DFT-PBEsol gives Ru<sub>5</sub>Cu<sub>2</sub>Al<sub>3</sub> in P2/m (under 10 GPa) a lattice parameter along the a axis of 6.516 angstrom, a unit-cell edge length b of 2.922 angstrom, a cell parameter along the c axis of 6.530 angstrom, a calculated density of 9.529 g/cm3, a mean nearest-neighbour (NN) spacing of 2.513 angstrom and a minimum distance from Ru to its nearest neighbors of 2.508 angstrom.

HSE06@PBE gives a 2D form of CaSnO<sub>2</sub> a VBM depth below vacuum of 4.47 eV.

r²SCAN+D3(BJ)-ATM gives AlN ([0001], [1-100] shear strain component = +1.2%) a static dielectric constant κ of 8.1. Experimentally, unstrained AlN (2H, P63mc) has a static permittivity of 8.5.

DFT-PBE gives SrCaTi<sub>2</sub>O<sub>6</sub> in Fm-3m (keeping the SrPbTi<sub>2</sub>O<sub>6</sub> lattice) a mean nearest-neighbour (NN) spacing of 2.142 angstrom and a mean Ca-site bond distance (CN = 12) of 2.797 angstrom.

PET-OMat-S (machine-learned potential) predicts that TiWO5 in Amm2 (+4.5% uniaxial strain along [001], other dimensions held) has an energy difference ΔE with respect to the unstrained lattice of 20.66 meV per atom and a σ<sub>uniaxial</sub> (tensile > 0) of 10.30 GPa.

EAM (force field) gives CoPtNi<sub>2</sub> in P4mm a G<sub>H</sub> of 60.69 GPa, a Hill-averaged Young's modulus of 164.1 GPa, an elastic tensor component C<sub>11</sub> of 284.0 GPa, an elastic tensor component C<sub>12</sub> of 120.9 GPa, an elastic tensor component C<sub>13</sub> of 165.2 GPa and an elastic tensor component C<sub>33</sub> of 200.1 GPa.

rev-vdW-DF2 predicts that 2H-MoTe2 in P63/mmc has a lattice parameter along the a axis of 3.534 angstrom, a cell parameter along the c axis of 14.06 angstrom, a calculated density of 7.666 g/cm3, a mean nearest-neighbour (NN) spacing of 2.731 angstrom, a minimum distance from Mo to its nearest neighbors of 2.731 angstrom and a maximum first-shell Mo–neighbour separation r<sub>max</sub> of 2.731 angstrom. Measurements on it find a = 3.519, c = 13.964 Å (2H, slightly Te-deficient, MoTe2-x with x 0.01-0.1) and a density of 7.7 g/cm³.

DFT-PBE gives spherocobaltite (cobalt(II) carbonate) (lattice fixed to that of MnCO3) a frequency of the lowest Γ-point optical mode (negative values denote imaginary frequencies) of 107.8 1/cm.